DFT results

monoclinic ordered AlAs0.6Sb0.4 in Cm | r2SCAN | formation energy from the elements: -0.5 eV atom⁻¹
orthorhombic BaAsF in Cmcm | vdW-DF (remark: doubtful: it includes the strain energy of another functional's geometry) | formation energy from the elements: -2.6 eV atom⁻¹
trigonal In3Au7 in P-3c1 | PBEsol | formation energy from the elements: -0.2 eV atom⁻¹
InBi in P-6m2 | LDA (remark: doubtful: it includes the strain energy of another functional's geometry) | formation energy from the elements: 0.1 eV atom⁻¹
rhombohedral Cu4Co3 in R3m | r2SCAN+rVV10 (remark: doubtful: it includes the strain energy of another functional's geometry) | formation energy from the elements: 0.1 eV atom⁻¹
tetragonal In2Mg6Sr in P4/mmm | r2SCAN+SOC (remark: doubtful: it includes the strain energy of another functional's geometry) | formation energy from the elements: -0.2 eV atom⁻¹
orthorhombic LaAsTe in Pnma | r2SCAN | formation energy from the elements: -1.5 eV atom⁻¹
monoclinic SnPb3S4 in P21/m | LDA (remark: doubtful: it includes the strain energy of another functional's geometry) | formation energy from the elements: -0.6 eV atom⁻¹
orthorhombic ordered GaP0.6As0.4 in Imm2 | rSCAN (remark: doubtful: it includes the strain energy of another functional's geometry) | formation energy from the elements: -0.5 eV atom⁻¹
Sc3Ag3Te4Se2 in C2/m | r2SCAN | formation energy from the elements: -1.0 eV atom⁻¹
rhombohedral In3MgSr4 in R-3m | mBEEF (remark: doubtful: it includes the strain energy of another functional's geometry) | formation energy from the elements: -0.4 eV atom⁻¹
HgVO3 in P-1 | HSE06+D3(BJ) | formation energy from the elements: -1.7 eV atom⁻¹
triclinic Sn3Ge3Si2C4 in P1 | PBEsol | formation energy from the elements: 0.5 eV atom⁻¹
monoclinic Al4NAsBiSb in Pm | PET-OMAD-S (machine-learned potential) | formation energy from the elements: -0.2 eV atom⁻¹
trigonal Zr3S2Te4 in P3m1 | r2SCAN+D3(BJ)-ATM | formation energy from the elements: -1.3 eV atom⁻¹
tetragonal InPd2Hf in P4/mmm | OFR2 (remark: doubtful: it includes the strain energy of another functional's geometry) | formation energy from the elements: -0.7 eV atom⁻¹
orthorhombic BiInAu3Sb in Amm2 | r2SCAN | formation energy from the elements: -0.1 eV atom⁻¹
Sc5CuSe8 in F-43m | PET-MAD-S 1.6 (machine-learned potential) | formation energy from the elements: -1.7 eV atom⁻¹
rhombohedral Ga3ZnPu2 in R-3m | TM (remark: doubtful: it includes the strain energy of another functional's geometry) | formation energy from the elements: -0.6 eV atom⁻¹
monoclinic ordered PdSe0.5S1.5 in P21 | rev-vdW-DF2 (remark: doubtful: it includes the strain energy of another functional's geometry) | formation energy from the elements: -0.3 eV atom⁻¹
tetragonal La2Y2Sb3Bi in I4/mmm | PBEsol | formation energy from the elements: -1.1 eV atom⁻¹
tetragonal IrSrGe3 in I4mm | PBEsol | formation energy from the elements: -0.6 eV atom⁻¹
beta-NbBiO4 | r2SCAN+D3(BJ)-ATM | formation energy from the elements: -2.3 eV atom⁻¹
rhombohedral TaAg3SSe3 in R3m | HSE06 (remark: doubtful: it includes the strain energy of another functional's geometry) | formation energy from the elements: -0.6 eV atom⁻¹
tetragonal Bi4Sc4Te3Se in I4mm | PET-MAD-S 1.6 (machine-learned potential) | formation energy from the elements: -0.9 eV atom⁻¹
triclinic PtTeCl2 in P-1, sheet, thickness 1 layer | r2SCAN+rVV10 | formation energy from the elements: -0.6 eV atom⁻¹
orthorhombic AgYMg4 in Pmma | HSE06 (remark: doubtful: it includes the strain energy of another functional's geometry) | formation energy from the elements: -0.2 eV atom⁻¹
Zr5Ni2 in C2/c | PBEsol | formation energy from the elements: -0.2 eV atom⁻¹
tetragonal Al2Se3 in I41md | r2SCAN | formation energy from the elements: -1.0 eV atom⁻¹ [experiment: Al2Se3 (phase not stated): formation enthalpy -135 kcal/mol (298 K)]
monoclinic Ni4RuCo5Rh2 in Cm | r2SCAN | formation energy from the elements: 0.0 eV atom⁻¹
orthorhombic Ga3In2AsSb4 in Imm2 | PBEsol | formation energy from the elements: -0.1 eV atom⁻¹
tetragonal Al2Pt3Nb in P4/mmm | PBEsol | formation energy from the elements: -0.9 eV atom⁻¹